Simulation summary

Compound & Symmetry & System & Method & Remark & Result \\
\hline
triclinic Ga$_6$AlBN$_4$As$_4$ & P1 & - & DFT (r2SCAN) & - & ρ 5.417 g/cm3; average nearest-neighbour interatomic distance 1.975 Å; unit-cell edge length a 6.713 Å; b-axis lattice constant 6.774 Å; unit-cell edge length c 7.047 Å; mean nearest-neighbor distance d$_{NN}$(B) 1.558 Å \\
β-Mn-type Mo$_3$Al$_2$C & - & P$_{C}$, 1 in every 4 substituted & MS0 & doubtful: it includes the strain energy of another functional's geometry & ΔE$_{sub}$ -0.12 eV \\
SnAs & - & (100) film, about 8 Å thick, with Pb for the outermost Sn & DFT (PBEsol) & doubtful & DOS near E$_F$ (about ±0.2 eV) 0.315 states/eV per atom \\
monoclinic Rb$_2$In$_2$SeS$_3$ & Pm & - & hybrid DFT (HSE06) & - & calculated band gap E$_g$ 2.43 eV \\
triclinic Bi$_3$Sb$_9$Se$_{10}$Cl$_2$Te$_6$ & P1 & small pair separation & r²SCAN+D3(BJ)-ATM & doubtful: the reference from which the result counts may be unsound & pair interaction energy (negative = attractive) -0.157 eV \\
tetragonal Ta$_7$Mo & P4/mmm & W$_{Mo}$, 1 in every 4 substituted & DFT (r2SCAN) & - & DOS near E$_F$ (about ±0.4 eV) 1.144 states/eV per atom \\
monoclinic TaMo$_2$S$_3$Se$_3$ & Cm & sheet, N = 2 layers & rVV10 & doubtful & vacuum work function 5.65 eV \\
trigonal Cu$_2$PtC$_6$N$_8$H$_6$ & P$\bar{3}$m1 & V$_{H}^{0}$, 69-atom supercell, referenced to the pure elements & DFT (r2SCAN) & doubtful: it includes the strain energy of another functional's geometry & defect formation energy 1.98 eV \\
trigonal InAlNSb(11$\bar{2}$0) surface & P3m1 & t$_{film}$ = 7.8 Å & PET-OMAD-S (machine-learned potential) & - & specific surface energy 0.19 J/m2 \\
Rb2K2HgP2 & R-3m & In substituting for Hg, 1 in 4 & DFT (PBEsol) & doubtful & total magnetic moment per cell 0.250 Bohr magnetons; largest atomic spin magnetic moment 0.013 Bohr magnetons \\
tetragonal FePt$_2$Zn(110) surface & P4/mmm & t$_{film}$ = 9.8 Å & DFT (r2SCAN) & - & specific surface energy 2.03 J/m2 \\
hexagonal MgNi$_3$(10$\bar{1}$0) surface & P6$_3$/mmc & t$_{film}$ = 8.9 Å & DFT (r2SCAN) & - & magnetic moment per atom 0.37 μ_B/atom \\